Calculated properties

Calculations on Bi2PbO5 (Cmc2_1, orthorhombic) with HSE06 yield a threshold energy for strong absorption (10 per micrometer) of 3.005 eV, an optical reflectance for 589 nm light of 18.76 %, a RI at 589 nm of 2.528, a k (589 nm) of 0.000, a RI at 193 nm of 2.609 and a k (193 nm) of 1.100. With GAM, we obtain for KRuBi2O6 (R3) (remark: doubtful: so small a gap may close between the k-points) a threshold energy for strong absorption (10 per micrometer) of 1.173 eV, an optical reflectance for 589 nm light of 24.38 %, a RI at 589 nm of 2.455, a k (589 nm) of 1.024, a RI at 193 nm of 1.246 and a k (193 nm) of 1.558. Calculations on LaLu2TaO7 (Cmcm, orthorhombic) (+0.75% biaxial strain in the (001) plane) with r2SCAN yield a threshold energy for strong absorption (10 per micrometer) of 4.733 eV, an optical reflectance for 589 nm light of 13.53 %, a RI at 589 nm of 2.164, a k (589 nm) of 0.000, a RI at 193 nm of 2.423 and a k (193 nm) of 0.926. Calculations on ordered Mg0.5Zn0.5GaAlO4 (Imm2, orthorhombic) (-0.5% biaxial strain in the (001) plane) with PBE0 yield a threshold energy for strong absorption (10 per micrometer) of 6.909 eV, an optical reflectance for 589 nm light of 6.961 %, a RI at 589 nm of 1.717, a k (589 nm) of 0.000, a RI at 193 nm of 1.993 and a k (193 nm) of 0.082. Calculations on ordered ZnInAsSe0.5S0.5 (Pm, monoclinic) with PBE0 yield a threshold energy for strong absorption (10 per micrometer) of 3.186 eV, an optical reflectance for 589 nm light of 24.33 %, a RI at 589 nm of 2.941, a k (589 nm) of 0.117, a RI at 193 nm of 2.436 and a k (193 nm) of 2.541. With DD-RSH-CAM, we obtain for wolframite InTaO4 (P2/c) (+2% biaxial strain in the (010) plane) a threshold energy for strong absorption (10 per micrometer) of 6.484 eV, an optical reflectance for 589 nm light of 11.07 %, a RI at 589 nm of 1.997, a k (589 nm) of 0.000, a RI at 193 nm of 2.749 and a k (193 nm) of 0.105. With r2SCAN, we obtain for V2O5 (Pnma, orthorhombic) a threshold energy for strong absorption (10 per micrometer) of 2.712 eV and a k (589 nm) of 0.000. Calculations on ZrSe3 (P2_1/m, monoclinic) (+1% biaxial strain in the (001) plane) with r2SCAN+D3(BJ) yield a threshold energy for strong absorption (10 per micrometer) of 1.778 eV, an optical reflectance for 589 nm light of 31.37 %, a RI at 589 nm of 3.430, a k (589 nm) of 0.606, a RI at 193 nm of 1.589 and a k (193 nm) of 2.182. With r2SCAN, we obtain for CaTiAs2O8 (P-3, trigonal) a threshold energy for strong absorption (10 per micrometer) of 3.716 eV, an optical reflectance for 589 nm light of 12.20 %, a RI at 589 nm of 2.073, a k (589 nm) of 0.000, a RI at 193 nm of 1.630 and a k (193 nm) of 0.880. Calculations on SnPb3SSe3 (I4mm, tetragonal) with HSE06 yield a threshold energy for strong absorption (10 per micrometer) of 1.494 eV, an optical reflectance for 589 nm light of 46.66 %, a RI at 589 nm of 4.913, a k (589 nm) of 1.371, a RI at 193 nm of 0.880 and a k (193 nm) of 1.619. Calculations on SnO (Pca2_1, orthorhombic) (-1.5% uniaxial strain along [100]) with DSH yield a threshold energy for strong absorption (10 per micrometer) of 3.515 eV, an optical reflectance for 589 nm light of 19.77 %, a RI at 589 nm of 2.601, a k (589 nm) of 0.000, a RI at 193 nm of 1.708 and a k (193 nm) of 1.304. As measured, unstrained SnO (P4/nmm) has a refractive index of 2.78 (at 589 nm). With HSE06, we obtain for KAuSe2O8 (P-1, triclinic) a threshold energy for strong absorption (10 per micrometer) of 4.330 eV, an optical reflectance for 589 nm light of 9.099 %, a RI at 589 nm of 1.864, a k (589 nm) of 0.000, a RI at 193 nm of 2.332 and a k (193 nm) of 0.710. With SCAN, we obtain for ordered Ba0.5Ca0.5Al2O4 (Pm, monoclinic) a threshold energy for strong absorption (10 per micrometer) of 5.713 eV, an optical reflectance for 589 nm light of 8.468 %, a RI at 589 nm of 1.821, a k (589 nm) of 0.000, a RI at 193 nm of 2.108 and a k (193 nm) of 0.289. With HSE06, we obtain for cotunnite HfO2 (+2% uniaxial strain along [010], other dimensions held) a threshold energy for strong absorption (10 per micrometer) of 6.535 eV, an optical reflectance for 589 nm light of 14.35 %, a RI at 589 nm of 2.219, a k (589 nm) of 0.000, a RI at 193 nm of 2.897 and a k (193 nm) of 0.105. In the lab, unstrained HfO2 (phase not stated) shows a refractive index of 1.95 (infrared). Calculations on AgScF4 (P4/mmm, tetragonal) with HSE06 yield a threshold energy for strong absorption (10 per micrometer) of 6.391 eV, an optical reflectance for 589 nm light of 4.816 %, a RI at 589 nm of 1.562, a k (589 nm) of 0.000, a RI at 193 nm of 1.849 and a k (193 nm) of 0.165. With HSE06, we obtain for SiZrTi2O8 (P422, tetragonal) a threshold energy for strong absorption (10 per micrometer) of 4.351 eV, an optical reflectance for 589 nm light of 18.02 %, a RI at 589 nm of 2.475, a k (589 nm) of 0.000, a RI at 193 nm of 2.917 and a k (193 nm) of 1.222.